DFT results

When scandium bismuth telluride (Sc3Bi2Te) in C2/m, #12 is calculated with r2SCAN+rVV10, the E_f is -1.0 eV/atom.